Simulation summary

## rhombohedral Ru2CoNi2Al3(11-20) in R3m, no. 160, 4.1 Å thick film
PBEsol+DMFT results
long-time d-shell moment in the paramagnet (maximum over sites): 1.532 μ_B
largest instantaneous d-shell magnetic moment: 1.875 μ_B
quasiparticle mass enhancement: 2.854

## potassium chloride
DFT-LDA results
theoretical largest E_g near the Fermi energy: 5.117 eV
theoretical occupied-unoccupied gap: 5.117 eV
measured: band gap 8.4 eV (rocksalt)

## MnInSn in P4/mbm
BEEF-vdW results
theoretical E_g: 0.0 eV

## Mo2GaC, (10-10) thin film, thickness ≈ 8 Å, Sn substituted for the outermost Ga
HSE06 hybrid DFT results
theoretical E_g: 0.0 eV

## rhombohedral La3Y2 in R-3m, no. 166
r2SCAN+SOC results
E_f: 0.0 eV per atom

## tetragonal Mo3B2 in P4/mbm, no. 127, La-on-Mo substitution (12-fold site), substitution level 1/18
MACE-MPA-0 (machine-learned potential) results
substitutional energy: 3.5 eV

## hexagonal La3Rh2CuIn3(10-10) in P-62m, no. 189, 6.5 Å thick film
r2SCAN meta-GGA results
electronic DOS in a window of about ±0.2 eV centered on the Fermi energy: 0.641 states/eV per atom

## triclinic SiAsS in P-1, no. 2
MACE-MPA-0+D3(BJ) (machine-learned potential) results
E_f: -0.3 eV per atom

## monoclinic HfGe3O8 in P2, no. 3
r2SCAN meta-GGA results
avg. distance from Ge to its 6 NNs: 1.913 Å
avg. distance from Hf to its 6 NNs: 2.065 Å

## monoclinic CaNi4Ga8 in C2/m, no. 12, Zn-on-Ni substitution, substitution level 1/8
r2SCAN+rVV10 results
remark: doubtful: it includes the strain energy of another functional's geometry
substitutional energy: 1.0 eV

## L12 PtCu3, Cd-on-Pt substitution, substitution level 1/8
r2SCAN+SOC results
remark: doubtful
electronic DOS in a window of about ±0.4 eV centered on the Fermi energy: 0.337 states/eV per atom

## monoclinic Ga5Al2P3Sb4 in Cm, no. 8, Zn-on-Ga substitution (site 3 of 5), substitution level 1/15
HSE06 hybrid DFT results
theoretical occupied-unoccupied gap: 0.000 eV

## triclinic SrLaO in P-1, no. 2, neutral La-site vacancy (site 1 of 2), 36-atom supercell
r2SCAN meta-GGA results
electronic DOS in a window of about ±0.4 eV centered on the Fermi energy: 0.802 states/eV per atom

## monoclinic Rh2Pt5(001) in C2/m, no. 12, 6.1 Å thick film
OFR2 results
electron work function: 5.1 eV

## monoclinic Mg2MnCl6 in C2/m, no. 12, nanosheet, 1 ML
rVV10 results
ionization energy: 6.5 eV

## tetragonal BeHgGeSe4 in I-4, no. 82, Al-on-Ge substitution, substitution level 1/5
MS-B86bl results
remark: doubtful: it includes the strain energy of another functional's geometry
substitutional energy: -0.5 eV

## orthorhombic MgScTaO5 in Amm2, no. 38, N-on-O substitution (site 2 of 6), substitution level 1/30
HSE06 hybrid DFT results
theoretical largest E_g near the Fermi energy: 2.789 eV
theoretical occupied-unoccupied gap: 2.201 eV
total spin moment m_s of the cell: 1 μ_B
largest on-site spin moment: 0.656 μ_B

## hexagonal Ca3PtGa3Sn2 in P-62m, no. 189
DFT (PBEsol) results
elastic modulus C33: 114.8 GPa
elastic modulus C44: 53.63 GPa
ν (Hill average): 0.255
longitudinal sound velocity v_l (polycrystalline): 4.109 km/s
S-wave velocity of the polycrystalline material: 2.358 km/s
θ_D^el: 278.6 K

## InSb2Se, neutral Se-on-In antisite in a sheet, 36-atom cell
BLYP results
remark: doubtful
electron work function: 5.1 eV

## orthorhombic TaNb2Ge6 in C222, no. 21
HSE06 hybrid DFT results
volume: 16 Å3/atom

## trigonal Au3In4Bi3 in P3m1, no. 156, Zn-on-Au substitution (next to 3 Au and 4 In), substitution level 1/9
DFT (PBEsol) results
electronic DOS in a window of about ±0.4 eV centered on the Fermi energy: 0.402 states/eV per atom

## triclinic Mo4ReS5Se5 in P1, no. 1, As-on-Se substitution (site 4 of 5), substitution level 1/10
r2SCAN+D3(BJ) results
remark: doubtful: the cells may differ in a second way, such as a distortion that only some of them made, so their differences needn't come from the stated change
electronic DOS in a window of about ±0.4 eV centered on the Fermi energy: 0.085 states/eV per atom
DOS spin polarization near E_F: 13.60 %
total spin moment m_s of the cell: 0.997 μ_B
largest on-site spin moment: 0.363 μ_B

## IrPtSn4 in P4/mmm, (101) surface, 11.1 Å film
SCAN+rVV10 results
electron work function: 4.5 eV

## Sc6ZrS8 in Fm-3m, Se substituting for S (6-fold site), 1 in 32
DFT-LDA results
electronic DOS in a window of about ±0.4 eV centered on the Fermi energy: 0.523 states/eV per atom

## tetragonal BaSrMg2Bi4(100) in I4mm, no. 107, 6.9 Å thick film
DFT (PBEsol) results
electron work function: 3.9 eV

## cubic Fe6NiGaN2 in Fm-3m, no. 225, neutral Ni-site vacancy, 40-atom supercell
r2SCAN+rVV10 results
electronic DOS in a window of about ±0.4 eV centered on the Fermi energy: 0.727 states/eV per atom
DOS spin polarization near E_F: -68.93 %
total spin moment m_s of the cell: 61.26 μ_B
largest on-site spin moment: 2.502 μ_B

## tetragonal KGaPo2(101) in I4/mcm, no. 140, 11.0 Å thick film
r2SCAN+D3(BJ)-ATM results
conduction band minimum below the vacuum level: 3.5 eV

## monoclinic PtTa2S6 in C2/m, no. 12, nanosheet, layer count 2
rev-vdW-DF2 results
theoretical E_g: 0.0 eV

## triclinic Hf4NO in P-1, no. 2
r2SCAN meta-GGA results
electronic DOS in a window of about ±0.4 eV centered on the Fermi energy: 0.418 states/eV per atom

## monoclinic AuAsTe(001) in C2/m, no. 12, 11.8 Å thick film
DFT (PBEsol) results
electron work function: 4.7 eV

## CrB-type yttrium monosilicide in Cmcm, no. 63, Lu-on-Y substitution, substitution level 1/16
HSE06 hybrid DFT results
electronic DOS in a window of about ±0.4 eV centered on the Fermi energy: 0.403 states/eV per atom

## Sc2MnS4 in C2/m, Cu substituting for Mn, 1 in 4
HSE06 hybrid DFT results
theoretical largest E_g near the Fermi energy: 1.256 eV
theoretical occupied-unoccupied gap: 0.807 eV
total spin moment m_s of the cell: 4 μ_B
largest on-site spin moment: 4.529 μ_B